Within r2SCAN, In4Ga2Sb3As3 [P-4m2] is found to have a volume of 29.7 Å³ per atom.
BeHgGe2P4 [Aem2] was studied in HSE06, where its formation energy equals -0.11 eV per atom.
Within PBE+U, iron(III) niobate [P-1] is found to have a largest spin moment on one atom of 4.290 μB.
NbW2Te6 [Cm] was studied in HSE06, where its calculated band gap equals 0.00 eV.
TiSHCl [R3m] (biaxially strained by +1.6% in the (0001) plane, cell otherwise fixed) was studied in HSE06+D3, where its mean distance to the nearest neighbour equals 2.191 Å, its shortest distance from Ti to its first shell of neighbours equals 1.901 Å and its longest distance from Ti to its first shell of neighbours equals 1.901 Å.
Within rev-vdW-DF2, Hf2Zr2S5Te3 [Pm] (uniaxial strain ∥ [001]: -1.2%) is found to have a volume of 25.4 Å³ per atom.
Within HSE06, Cu2Al2SSe3 [P1] is found to have a calculated smallest direct gap of 2.469 eV.
dizirconium silicide [I4/mcm] (uniaxial strain ∥ [110]: +2.4%, transverse dimensions constant) was studied in HSE06, where its calculated band gap equals 0.00 eV. In the lab, unstrained Zr2Si (tetragonal, I4/mcm) shows a band gap of 0 eV (metallic, no gap).
Within r2SCAN, Zn3SiGe2C3S3 [P31c] is found to have a density of 4.715 g/cm³, a mean distance to the nearest neighbour of 2.057 Å, a lattice constant a of 5.842 Å and a lattice constant c of 11.96 Å.
Within r2SCAN, Mg4Pb3S6Se [R3m] is found to have an electron effective mass of 0.83 electron masses.
Within r2SCAN, Ag8Pb [I4/mmm] (using the Ag8Ga cell parameters) is found to have a calculated band gap of 0.00 eV.
Within r2SCAN, HfMn2Ga5 [I4/mmm] (spins ferromagnetic) is found to have a volume of 15.3 Å³ per atom.